{"compound": "indium nitride", "system": "hydrogen interstitial (H_{i}), net charge +1 e", "method": "r²SCAN", "remark": "rough, as an atom is too loosely held to be harmonic", "on-site spring constant k_min of hydrogen in the most compliant direction [eV/Å²]": 2.5, "on-site force constant of H along the intermediate principal axis [eV/Å²]": 2.6, "largest eigenvalue of the on-site force-constant matrix of H [eV/Å²]": 36.2}
{"compound": "anatase TiO2 with 2 La for Ti and 1 Mo for Ti in 8 formula units", "system": "lowest arrangement found, stress-free, space group P1, the ideal anatase cell's axes a ≤ b, single domain at 0 K and fixed strain", "method": "GGA-PBEsol", "remark": "the same calculation in r2SCAN+rVV10 missed its lab check; the anatase cell is probably only metastable; the anatase cell is partly reconstructed; the cell is polar, so this may be a frozen ferroelectric's response", "average static permittivity ⟨ε_s⟩": 30.9, "zero-frequency relative permittivity along a": 45.1, "static ε_r along b": 29.9, "static k value in the c direction": 17.7}
{"compound": "amorphous In-Zn oxide (In:Zn = 1:1)", "system": "O atom (of a hydroxyl; neighbours In at 2.09 Å (which has 5 O), Zn at 2.21 Å (5 O), In at 2.24 Å (6 O); H at 1.005 Å; 1.0 Å from the defect) at interstitial H (charge +1; as a hydroxyl; nearest metals In at 2.5 Å, In at 2.7 Å, In at 2.7 Å, Zn at 2.8 Å and Zn at 2.9 Å)", "method": "r²SCAN", "remark": "such values missed their lab check; a learned potential made the glass; includes a lasting rearrangement of the glass; the sign means little, as η is near 1", "C_Q(¹⁷O) [MHz]": 4.58, "asymmetry parameter of the nuclear quadrupole interaction": 0.81}
{"compound": "BCl3 + Zn(C2H5)2 → BCl2CH2CH3 + Zn(C2H5)Cl ligand-exchange transition state in the gas phase", "system": "via the spin-singlet route", "method": "ωB97X-D3(BJ)", "Zn-Cl distance (forming bond) [angstrom]": 2.77, "forming-bond Zn-Cl Mayer BO": 0.14}
{"compound": "polar orthorhombic (Pca21) ZrO2 with La on 6.25% of the cation sites, Si on 3.12% of the cation sites and compensating vacancies on 1.56% of the O sites", "system": "stress-free, one quasi-random Zr29La2SiO63 cell, uniform polarization reversal through the tetragonal structure", "method": "r²SCAN", "remark": "not checked against measurements; probably an upper bound", "transition-state energy for polarization switching, relative to the initial polar state [meV per formula unit]": 33.7}
{"compound": "interstitial O in amorphous In-Ga-Zn oxide (In:Ga:Zn = 2:1:1)", "system": "at a site where it rests at charge 0 as a peroxide ion, with O bonded to Ga at 2.05 Å, In at 2.49 Å, In at 2.60 Å, and O bonded to In at 2.15 Å, In at 2.21 Å", "method": "HSE06 (relaxed in HSE06)", "remark": "a learned potential made the glass; not checked against measurements, and a related check on crystals missed; one site in one model", "(2-/-) thermodynamic transition level below the conduction band edge [eV]": 1.52, "(2-/-) thermodynamic transition level above the valence band edge [eV]": 0.90}
{"compound": "(Li, Ti)-codoped w-AlN with Li on 4.17% and Ti on 8.33% of cation sites", "system": "cell and ions relaxed to zero stress, single Al42Ti4Li2N48 SQS cell", "method": "HSE06 on r2SCAN+rVV10 geometries", "remark": "this method missed its lab check", "computed band gap E_g (counting any defect levels) [eV]": 3.43}
{"compound": "bare Ru(0001)", "system": "reaction Ru(tmm)(CO)3 → C7H5O3Ru* + H* (by C-H scission; Ru(tmm)(CO)3 = tricarbonyl(trimethylenemethane)ruthenium) at a full inhibitor layer of 2,2,6,6-tetramethyl-3,5-heptanedione (enol) (bound by Hthd → C11H19O2* + ½ H2; 1.9 per nm²), 1.57 nm² cell, gas at 10 Pa", "method": "transition-state theory on rev-vdW-DF2//r2SCAN+rVV10", "remark": "not checked against measurements; an unconfirmed saddle; the inhibitors move aside, over an unknown barrier; the top may be a constrained point on the way into the layer; with estimated vibrations", "Arrhenius E_a of the reaction from the adsorbed state at 250 °C [eV]": 2.30, "log10[k(250 °C)/s⁻¹] for the adsorbed precursor state reacting": -9.7, "log10 of the rate constant of the reverse reaction in s⁻¹ at 250 °C": 6.9, "log10 of the reaction probability at 250 °C": -24.2}
{"compound": "amorphous In-Ga-Zn oxide (In:Ga:Zn = 1:3:6)", "system": "O atom (bonded to 2 Ga and 2 Zn; 3.80 Å from the defect) at interstitial H (charge -1; as H on metal; nearest metals Ga at 1.7 Å, Zn at 1.8 Å, Ga at 2.2 Å, Ga at 2.6 Å and In at 3.5 Å)", "method": "HSE06 on r2SCAN geometries", "remark": "such values missed their lab check; a learned potential made the glass; usually not the lowest form at this charge", "C_Q(¹⁷O) [MHz]": 3.82}
{"compound": "gaseous NiH(tmeda)Cl", "system": "tmeda: tetramethylethylenediamine", "method": "ωB97X-D3(BJ)", "remark": "a ground state's spin is unsure", "μ [D]": 7.26}
{"compound": "hydrogen interstitial close to the amorphous HfO2/amorphous InGaZnO4 interface", "system": "d = 0.3 Å from interface 1 into a-HfO2, bonding: 1 O (q = +1), 1 In + 1 Zn (q = -1)", "method": "HSE", "remark": "one site in one model; its depth differs with its charge; this method missed its lab check", "disproportionation energy U_eff for 2 D^q → D^(q+1) + D^(q−1), q = 0 [eV]": -5.07}
{"compound": "monoclinic ZrO2 of space group P21/c doped with Y at a 6.25% cation-site fraction and F at a 3.12% anion-site fraction", "system": "cell and ions relaxed to zero stress, single Zr30Y2O62F2 SQS cell", "method": "LDA", "direction-averaged clamped-strain static permittivity": 19.0, "smallest principal value of ε_r^S (static)": 15.7, "intermediate principal value of the clamped static dielectric tensor": 19.9, "highest principal static relative permittivity at constant strain": 21.3}
{"compound": "wurtzite AlN", "space_group": "P63mc", "system": "C on N's site next to interstitial H, charge -1, spin 1/2, about Cs symmetry, nucleus: Al with 3 N at 1.90 to 1.92 Å and 1 C at 1.92 Å, 3.64 Å from the atom with the most spin", "method": "HSE", "remark": "this charge is never the stable one", "²⁷Al nuclear quadrupole coupling constant (NQCC) [MHz]": -5.36, "nuclear quadrupole coupling asymmetry η": 0.57, "Voronoi atomic spin population ρ [electrons]": 0.066, "PAW-sphere s spin population of the atom [electrons]": 0.019, "PAW-sphere p spin population of the atom [electrons]": 0.028, "d-orbital spin population in the atom's PAW sphere [electrons]": 0.006}
{"compound": "bare (010) surface of NiSi (space group Pnma, b < a and b < c)", "system": "Si atom (in C3H9Si; bonded to 3 C, and to Si of the surface) of reacted SiMe3F (split into C3H9Si (on Si) and F (on Si)), adsorbate coverage of 0.89 per nm²", "method": "PBEsol ΔSCF on r2SCAN+rVV10 geometries", "remark": "its lab check passed, but had no case like this; the thin slab distorts; the surface is metastable, as it has a lower form; other products may be lower", "Fermi-referenced Si 2p3/2 XPS binding energy calibrated to a single measured peak [eV]": 99.52, "binding energy offset of the silicon 2p3/2 photoemission peak from the substrate's own peak [eV]": -0.25}
{"compound": "gas-phase ion-pair formation e⁻ + SiMe(OEt)2 → SiMe(OEt)⁺ + OEt⁻ + e⁻", "method": "B2GP-PLYP-D3(BJ)//ωB97X-D3(BJ)", "remark": "not checked against measurements", "thermochemical threshold at 0 K [eV]": 9.47}
{"compound": "cassiterite (tin dioxide)", "system": "substitutional silicon impurity at the tin site (SiSn)", "method": "DD-RSH-CAM", "closest silicon–oxygen distance, charge state +2 [angstrom]": 1.69, "displacement of Si from the lattice site in charge state +2 [angstrom]": 0.31, "closest silicon–oxygen distance, charge state +1 [angstrom]": 1.75, "displacement of Si from the lattice site in charge state +1 [angstrom]": 0.20, "closest silicon–oxygen distance, charge state 0 [angstrom]": 1.85, "displacement of Si from the lattice site in charge state 0 [angstrom]": 0.00}
{"compound": "ZnO (P63mc) with Al on 6.25% of the Zn sites (2.6×10²¹ cm⁻³)", "system": "periodic array of neutral dopants, at the undoped r2SCAN lattice, no spin-orbit coupling", "method": "r²SCAN", "remark": "not checked against measurements", "penetration of the Fermi level into the conduction band of the impurity-free host with as many electrons in a uniform positive background [eV]": 1.785}
{"compound": "amorphous HfO2 with 6.7 OH/nm²", "system": "reaction Hf(NMe2)4 → HfC8H24N4(H)* (in which the surface's O-H bond parts, with what it took from the surface in brackets; Hf(NMe2)4 = tetrakis(dimethylamido)hafnium) at a full inhibitor layer of methoxytrimethylsilane (bound by SiMe3(OMe) + H* → SiC3H9* + CH4O; 2.5 per nm²), supercell area 1.19 nm², p_gas = 10 Pa", "method": "transition-state theory on optB88-vdW//r2SCAN+rVV10", "remark": "not checked against measurements; a product has no bond to the surface, and might desorb; an unconfirmed saddle; one patch of a glass that a learned potential made; the product can fall back, so it assumes a further step that takes 1 s; with estimated vibrations", "log10 of net reaction events per site per second at 150 °C, disregarding competing reactions": -10.0, "log10 of net reaction events per site per second at 250 °C, disregarding competing reactions": -12.1, "log10 of net reaction events per site per second at 350 °C, disregarding competing reactions": -13.5}
{"compound": "gas-phase reaction Al(iPr-amd)(C2H5)2 → Al(iPr-amd) + CH3CH2CH2CH3", "system": "iPr-amd: N,N'-diisopropylacetamidinate", "method": "ωB97M(2)//PBE0-D3(BJ)", "remark": "not checked against measurements", "molar reaction enthalpy at 298 K [kJ mol⁻¹]": 151.8}
{"compound": "amorphous multicomponent oxide with In, Ga and Zn cations in a mole ratio of 1:2:1", "system": "O atom (neighbours Ga at 1.86 Å (which has 3 O), Ga at 1.99 Å (6 O), In at 2.11 Å (6 O), In at 2.57 Å (5 O); 2.87 Å from the defect) at an O vacancy holding one H (charge 0; as H on metal; the missing O was bonded to 2 Ga and 1 Zn; nearest metals Ga at 1.6 Å, Zn at 2.1 Å, Ga at 2.3 Å, Ga at 3.1 Å and Zn at 3.1 Å)", "method": "HSE06 on r2SCAN geometries", "remark": "not checked against measurements; a learned potential made the glass; this form is never the stable one in HSE06", "isotropic ¹⁷O hyperfine constant a_iso [MHz]": -38.7, "principal ¹⁷O HFCC (smallest in magnitude) [MHz]": -27.1, "principal value of A(¹⁷O) with the second-largest magnitude [MHz]": -27.2, "¹⁷O hyperfine coupling A_zz (largest-magnitude principal value) [MHz]": -61.8}
{"compound": "Au3Rb2", "space_group": "Immm", "system": "r2SCAN-optimized geometry with lattice parameters a < b < c", "method": "r²SCAN", "G/A (ballistic) across (001) [×10¹⁵ S/m²]": 0.101, "G/A (ballistic) across (100) [×10¹⁵ S/m²]": 0.256, "G/A (ballistic) across (010) [×10¹⁵ S/m²]": 0.266, "G/A (ballistic) across (110) [×10¹⁵ S/m²]": 0.306, "G/A (ballistic) across (101) [×10¹⁵ S/m²]": 0.247, "G/A (ballistic) across (011) [×10¹⁵ S/m²]": 0.250}
{"compound": "an adlayer of atomic F on Pt(111)", "system": "1.29 nm² cell", "method": "harmonic free energies on r2SCAN+rVV10//rev-vdW-DF2", "remark": "rough, and ignores reactions", "equilibrium adsorbate coverage at 200 °C, p(F2) = 10 Pa [per nm²]": 14.8, "equilibrium adsorbate coverage at 300 °C, p(F2) = 10 Pa [per nm²]": 14.8, "equilibrium adsorbate coverage at 400 °C, p(F2) = 10 Pa [per nm²]": 14.8}
{"compound": "elementary step SiH2OCH(CH3)2* → CH3CH(CH3)O* + SiH2* over the Si termination of C49-TiSi2(021) indexed with a < c < b", "method": "RPBE//rev-vdW-DF2", "remark": "not checked against measurements", "Δ_rE for separately adsorbed species [eV]": -0.12}
{"compound": "CHCCHCHC_ads on cobalt (0001)", "method": "rev-vdW-DF2", "net Bader charge of the adsorbate [e]": -1.16, "work function change upon adsorption at one adsorbate per 0.85 nm² [eV]": -0.68, "upper end of the adsorbate's harmonic vibrational spectrum [cm-1]": 3061}